Simulation summary

1. CH2C(CH2)NCHC adsorbed on Si-terminated NiSi2(111) with 15.6 × 10¹⁴ atoms/cm² of predeposited Si, surface cell area 1.15 nm²: rev-vdW-DF2 (remark: this method missed its lab check on clean surfaces; the surface itself rearranges) formation energy (against CH4(g), NH3(g) and H2(g)) 6.62 eV, change in adsorption energy from the clean surface (positive if weaker) 0.55 eV
2. Si-site vacancy in the interface region of Al2O3 on a 4H-SiC(0001) substrate, 5.9 Å into the 4H-SiC from interface 1, the Si face, (0001), of 4H-SiC against Al2O3, at a site bonded to 4 C, Fermi level at the VBM of 4H-SiC, against Si: DFT-r2SCAN (remark: one site in one model; the defect moves or rebonds away from this site; not checked against measurements) formation energy (charge +2) 4.76 eV, formation energy (charge +1) 5.74 eV, formation energy (charge 0) 7.37 eV
3. an In vacancy near the interface of Al2O3 on In-terminated InP(001), 3.5 Å into the InP from interface 1, the upper cation-terminated (001) face of InP against Al2O3, at a site bonded to 4 P, Fermi level at the VBM of InP, against tetragonal In: DFT-r2SCAN (remark: one site in one model; the defect moves or rebonds away from this site; not checked against measurements) formation energy (charge +1) 1.52 eV, formation energy (charge 0) 2.59 eV
4. CH3C(C)NC adsorbed on the mixed aluminum/cobalt-terminated (110) face of CoAl already carrying 14.3 aluminum adatoms per square nanometer, surface cell area 0.91 nm²: rev-vdW-DF2 (remark: this method missed its lab check on clean surfaces) formation energy (against CH4(g), NH3(g) and H2(g)) 5.30 eV
5. CH2CH(O)CCH adsorbed on Ir(100): RPBE//rev-vdW-DF2 (remark: the same calculation in rev-vdW-DF2 missed its lab check) formation energy (against CH4(g), H2O(g) and H2(g)) 5.42 eV
6. SiH3SiHSiH3 adsorbed on Si-terminated MnP-type RhSi(011) (axes b < a < c) precovered with 4.4 CH2CHCH2 per nm², surface cell area 1.58 nm²: rev-vdW-DF2 (remark: this method missed its lab check on clean surfaces; the layer rearranges into a higher form than its reference, and a lower one may exist; a pose with a barely broken bond is lower; an adsorbed state may be short-lived) formation energy (against SiH4(g) and H2(g)) -0.31 eV
7. Ga-on-Al substitutional defect near the amorphous Al2O3/amorphous InGaZn4O7 heterointerface, 0.0 Å into the amorphous InGaZn4O7 from interface 2, at a site bonded to 4 O, Fermi level at the VBM of amorphous InGaZn4O7, against α-Ga and fcc Al: DFT-HSE06 (remark: one site in one model; a hybrid's energy for a metal is a doubtful reference; not checked against measurements) formation energy (charge 0) 3.01 eV
8. a Ga vacancy near the interface of Al2O3 on As-terminated In0.5Ga0.5As(001), 2.4 Å into the In0.5Ga0.5As from interface 2, the lower As-terminated (001) face of In0.5Ga0.5As against Al2O3, at a site bonded to 4 As, Fermi level at the VBM of In0.5Ga0.5As, against α-Ga: DFT-r2SCAN (remark: one site in one model; the defect moves or rebonds away from this site; not checked against measurements) formation energy (charge +1) 1.40 eV, formation energy (charge 0) 2.24 eV
9. Mo(PhMe) adsorbed on Mo(110) precovered with 9.1 O per nm², 1.75 nm² cell: r²SCAN+rVV10//rev-vdW-DF2 (remark: the same calculation in rev-vdW-DF2 missed its lab check on clean surfaces) formation energy (against Mo(s), CH4(g) and H2(g)) 6.86 eV
10. OCCHCO on Rh(100): optB88-vdW//rev-vdW-DF2 (remark: the same calculation in rev-vdW-DF2 missed its lab check) formation energy (against H2O(g), CH4(g) and H2(g)) 3.68 eV
11. Me-amd adsorbed on Ru(10-15) precovered with 17.7 Si per nm², 1.35 nm² cell, Me-amd: N,N'-dimethylacetamidinate: optB88-vdW//rev-vdW-DF2 (remark: the same calculation in rev-vdW-DF2 missed its lab check on clean surfaces; the surface itself rearranges; the layer rearranges into a lower form than its reference; the layer is metastable) formation energy (against CH4(g), NH3(g) and H2(g)) 2.22 eV, change in adsorption energy from the clean surface (positive if weaker) 0.40 eV
12. F_O in amorphous In-Ga-Zn-O (In:Ga:Zn = 5:1:6), O site originally coordinated by Ga (1.87 Å) and three Zn (2.02, 2.10, 2.14 Å), EF at the CBM, referenced to ½F2 and ½O2: DFT-r2SCAN (remark: a learned potential made the glass; not checked against measurements; one site in one model; may include the glass's own relaxation; includes a lasting rearrangement of the glass) formation energy (charge +1) -1.79 eV
13. O interstitial at SiO2/polar GaN interfaces, 0.2 Å into the GaN from interface 1, the Ga face, (0001), of GaN against SiO2, bonded to 4 Ga at charge +2, bonded to 3 Ga at charge -2, Fermi level at the VBM of GaN, against O2 molecules: DFT-HSE06 (remark: one site in one model; not converged with the cell's size; its depth differs with its charge; not checked against measurements) formation energy (charge -1) 2.43 eV, formation energy (charge -2) 5.09 eV
14. SiHI2 adsorbed on Si-terminated NbSi2(10-12) with 13.7 × 10¹⁴ atoms/cm² of predeposited Si, surface cell area 1.53 nm²: RPBE//rev-vdW-DF2 (remark: the same calculation in rev-vdW-DF2 missed its lab check on clean surfaces; the layer has a lower arrangement that the search missed) formation energy (against HI(g), SiH4(g) and H2(g)) -1.41 eV
15. C-on-Si substitution near the interface of a nitrided SiO2 layer on 4H-SiC(11-20), 3.7 Å into the 4H-SiC from interface 1, at a site bonded to 4 C, Fermi level at the VBM of 4H-SiC, against graphite and Si: DFT-r2SCAN (remark: one site in one model; not checked against measurements) formation energy (charge +1) 4.24 eV, formation energy (charge 0) 4.16 eV, formation energy (charge -1) 6.77 eV, formation energy (charge -2) 9.80 eV
16. interstitial F in amorphous In-Zn-O with an In/Zn atomic ratio of 5/1, site where it relaxes to a fluoride ion in the -1 charge state, d(F–In) = 2.16, 2.24, 2.27 Å, EF = EC, μ_F = ½E(F2): HSE06 (relaxed in HSE06) (remark: a learned potential made the glass; not checked against measurements; one site in one model; includes a lasting rearrangement of the glass) formation energy (charge -1) -2.75 eV
17. atomic O on Al–Rh-terminated RhAl(110) in the presence of 5.9 adsorbed Al(CH3) per nm², surface cell area 1.01 nm²: r²SCAN+rVV10//rev-vdW-DF2 (remark: the same calculation in rev-vdW-DF2 missed its lab check on clean surfaces; an adsorbed state may be short-lived) formation energy (against H2O(g) and H2(g)) 0.71 eV, change in adsorption energy from the clean surface (positive if weaker) 1.30 eV
18. SiH3SiHSiH3 adsorbate on the CoSi(100) slab with mixed Co–Si termination and a pre-existing adlayer of 4.3 PF3 units per nm², surface cell area 1.17 nm²: rev-vdW-DF2 (remark: this method missed its lab check on clean surfaces; an adsorbate has partly split) formation energy (against SiH4(g) and H2(g)) -0.67 eV, change in adsorption energy from the clean surface (positive if weaker) 2.83 eV
19. interstitial H in the near-interface region of the HfO2/Ga-terminated GaAs(001) system, 0.7 Å into the amorphous HfO2 from interface 2, the lower cation-terminated (001) face of GaAs against HfO2, bonded to 1 O at charge +1, bonded to 1 O at charge -1, Fermi level at the VBM of GaAs, against H2 molecules: DFT-r2SCAN (remark: one site in one model; not checked against measurements) formation energy (charge +1) -1.11 eV
20. cyclic surface species cyclo[C(CHCH)CHCHCHCH] on the mixed aluminum/ruthenium-terminated RuAl(110) face: optB88-vdW//rev-vdW-DF2 (remark: the same calculation in rev-vdW-DF2 missed its lab check) formation energy (against CH4(g) and H2(g)) 6.24 eV
21. N at the O site near the GaN(0001) interface with Al2O3 on top, 2.7 Å into the amorphous Al2O3 from interface 1, the Ga face, (0001), of GaN against Al2O3, at a site bonded to 3 Al, Fermi level at the VBM of GaN, against N2 molecules and O2 molecules: DFT-r2SCAN (remark: one site in one model; includes a wider rearrangement of the stack; not converged with the cell's size; not checked against measurements) formation energy (charge +1) 5.41 eV
22. interstitial H atom near the interface of a HfO2 layer on Si(001), 0.7 Å into the amorphous HfO2 from interface 1, the upper (001) face of Si against HfO2, bonded to 1 O at charge +1, bonded to 1 Hf + 1 Si at charge -1, Fermi level at the VBM of Si, against H2 molecules: DFT-r2SCAN (remark: one site in one model; its rebonding leaves an atom further out short of a bond; not checked against measurements) formation energy (charge 0) 1.53 eV
23. CH3C(O)CHC(CH2)O adsorbed on the Al-terminated Ni2Al3(10-11) surface: RPBE//rev-vdW-DF2 (remark: the same calculation in rev-vdW-DF2 missed its lab check) formation energy (against CH4(g), H2O(g) and H2(g)) 4.22 eV
24. an interstitial O2 molecule in amorphous Ga-Zn oxide (Ga:Zn = 1:1), at a site beside a void where it rests at charge 0 as a triplet O2 molecule, with O bonded to Zn at 2.33 Å, and O bonded to no metal, Fermi level at the conduction band minimum, against O2 gas: HISS (remark: a learned potential made the glass; not checked against measurements, and a related check on crystals missed; without dispersion; one site in one model) formation energy (charge 0) 0.74 eV, formation energy (charge -1) -1.24 eV
25. F interstitial defect in a low-density amorphous InGaZnO4 network (4.75 g cm⁻³), site where it relaxes to a fluoride ion in the -1 charge state, F coordinated to Zn (1.93 Å) and In (2.25 Å), Fermi level at the CBM, relative to ½F2: DD-PBE0 (remark: a learned potential made the glass; not checked against measurements; one site in one model) formation energy (charge -1) -4.45 eV
26. CHCHCH adsorbed on Al/Cu-terminated η2-CuAl(001) (axes b < c < a): rev-vdW-DF2 (remark: this method missed its lab check) formation energy (against CH4(g) and H2(g)) 3.18 eV
27. Cp adsorbed on Al-terminated NiAl(100): optB88-vdW//rev-vdW-DF2 (remark: the same calculation in rev-vdW-DF2 missed its lab check) formation energy (against CH4(g) and H2(g)) 3.65 eV
28. Ga-on-Al substitutional defect near the amorphous Al2O3/amorphous InGaZnO4 heterointerface, 1.3 Å into the amorphous Al2O3 from interface 2, at a site bonded to 4 O, Fermi level at the VBM of amorphous InGaZnO4, against α-Ga and fcc Al: DFT-HSE06 (remark: one site in one model; a hybrid's energy for a metal is a doubtful reference; not checked against measurements) formation energy (charge 0) 2.95 eV
29. H interstitial defect in the vicinity of the orthorhombic HfO2(100)/a-SiO2 interface, 4.0 Å into the orthorhombic HfO2 from interface 2, bonded to 1 O at charge +1, bonded to 3 Hf at charge -1, Fermi level at the VBM of orthorhombic HfO2, against H2 molecules: HISS (remark: one site in one model; not checked against measurements) formation energy (charge +1) -3.35 eV, formation energy (charge -1) 5.95 eV
30. CHNH2 adsorbed on the Si-terminated Mo5Si3(110) surface: rev-vdW-DF2 (remark: this method missed its lab check) formation energy (against CH4(g), NH3(g) and H2(g)) 0.77 eV
31. interstitial H near the interface of SiO2 on relaxed Si0.25Ge0.75(001), 8.6 Å into the Si0.25Ge0.75 from interface 1, bonded to 1 Ge + 1 Si at charge +1, bonded to 1 Si at charge -1, Fermi level at the VBM of Si0.25Ge0.75, against H2 molecules: DFT-r2SCAN (remark: one site in one model; not checked against measurements) formation energy (charge +1) 1.28 eV, formation energy (charge 0) 1.65 eV, formation energy (charge -1) 1.57 eV
32. O_i near the interfaces of Hf0.5Zr0.5O2 with a SiO2 interlayer on Si(001), 1.5 Å into the amorphous SiO2 from interface 2, the first interface of SiO2 with Hf0.5Zr0.5O2, bonded to 1 O + 1 Si at charge 0, bonded to 2 Si at charge -2, Fermi level at the VBM of Si, against O2 molecules: HISS (remark: one site in one model; not checked against measurements) formation energy (charge 0) 1.31 eV